Calculations on the (010) surface of Ti2RuCoSi2 [Pmn21] (12.2 Å film) with PBEsol yield a workfunction of 4.83 eV.

With HSE06, we obtain for trigonal Au5CuSn6 (11-20) [P-31m, #162] (film thickness 3.7 Å) a workfunction of 4.40 eV.

With PBEsol+SOC, we obtain for tetragonal MnPt2Al (110) [P4/mmm, #123] (film thickness 8.0 Å) (remark: not the ground state) a workfunction of 4.75 eV.

Calculations on the (001) surface of Pt2Cu [Pnma] (4.1 Å film) with r2SCAN yield a workfunction of 5.08 eV.

With r2SCAN+SOC, we obtain for rhombohedral CaMgAu2 (11-20) [R-3m, #166] (film thickness 9.3 Å) a workfunction of 3.70 eV.

Calculations on tetragonal LaPd4Sn2 (001) [P4_2/mnm, #136] (film thickness 10.6 Å) with PBEsol yield a workfunction of 4.17 eV.

With PBEsol, we obtain for tetragonal Y5Au4Al (110) [P4/mmm, #123] (film thickness 5.0 Å) a workfunction of 3.34 eV.

Calculations on a (101) film of TaRu3Ge2 (about 11 Å thick (on the ordered crystal's own axes)) with SCAN+rVV10 yield a workfunction of 4.70 eV.

With MS-B86bl, we obtain for orthorhombic Ta5Au (100) [Cmmm, #65] (film thickness 3.4 Å) a workfunction of 3.71 eV.

Calculations on the (101) surface of Ta4MnSi [P4/mcc] (5.8 Å film) with LDA yield a workfunction of 4.08 eV.

Calculations on a tantalum substitutional on tungsten (next to 6 Se) in a sheet of W2Mo3S2Se8 (16.7% Ta doping) with HSE06 (remark: doubtful) yield a workfunction of 5.76 eV.

With HSE06, we obtain for hexagonal LaRhSn (10-10) [P-62m, #189] (film thickness 19.3 Å) a workfunction of 2.64 eV.